Simulation summary

Compound; Space group; Theory; Remark; Mixing energy relative to SnGe3TeSe3 and SnPb3TeSe3 in the Pm structure [meV per atom]
monoclinic Sn2Pb5GeTe2Se6; Cm; rVV10; doubtful: the cell and its end members may not have kept one structure; 30.69